When AgCaGe<sub>2</sub>O<sub>6</sub> (110) (C2/c) (outermost layer O, subsurface Ca) is calculated with DFT-r2SCAN, the scalar surface stress ½ Tr f (positive if tensile) is 0.9 N/m. We ran DFT-r2SCAN on orthorhombic bismuth vanadium tetraoxide (010) (outermost layer 2 O, subsurface Bi) and found that its scalar surface stress ½ Tr f (positive if tensile) is 0.6 N/m. We ran DFT-r2SCAN on the (001) surface of MgZnS2 (P-4m2) (ending in half a plane of Zn over S) and found that its scalar surface stress ½ Tr f (positive if tensile) is -0.6 N/m. When CoGa<sub>4</sub> (110) (Im-3m) (outermost layer half a layer of Ga, subsurface CoGa<sub>2</sub>) is calculated with DFT-r2SCAN, the scalar surface stress ½ Tr f (positive if tensile) is 1.0 N/m. We ran DFT-r2SCAN on CsCl-type GaIr (110) (outermost layer GaIr, subsurface GaIr) and found that its scalar surface stress ½ Tr f (positive if tensile) is 6.5 N/m. We ran DFT-r2SCAN on Co<sub>2</sub>Ge<sub>2</sub>La (101) (I4/mmm) (outermost layer half a layer of La, subsurface Co) and found that its scalar surface stress ½ Tr f (positive if tensile) is 0.4 N/m. We ran DFT-r2SCAN on B<sub>2</sub>Ba<sub>2</sub>MgO<sub>6</sub> (0001) (R-3m) (outermost layer Ba, subsurface BO<sub>3</sub>) and found that its scalar surface stress ½ Tr f (positive if tensile) is -0.1 N/m. We ran DFT-r2SCAN on LaRhS<sub>3</sub> (001) (Pnma) (outermost layer S, subsurface La) and found that its scalar surface stress ½ Tr f (positive if tensile) is 0.6 N/m. We ran r2SCAN+rVV10 on LaSe<sub>6</sub>Y<sub>3</sub> (001) (P2<sub>1</sub>/m) (outermost layer Se, subsurface YSe) and found that its scalar surface stress ½ Tr f (positive if tensile) is 0.7 N/m. We ran r2SCAN+rVV10 on ordered CuInTe<sub>1.5</sub>S<sub>0.5</sub> (001) (C2) (outermost layer half a layer of Te, subsurface Cu) and found that its scalar surface stress ½ Tr f (positive if tensile) is 0.1 N/m. We ran DFT-r2SCAN on CP<sub>2</sub>Sc<sub>5</sub> (100) (Pbam) (outermost layer Sc, subsurface Sc and P) and found that its scalar surface stress ½ Tr f (positive if tensile) is 1.2 N/m. When LaS<sub>6</sub>Y<sub>3</sub> (001) (P2<sub>1</sub>/m) (outermost layer S, subsurface YS) is calculated with DFT-r2SCAN, the scalar surface stress ½ Tr f (positive if tensile) is 0.5 N/m.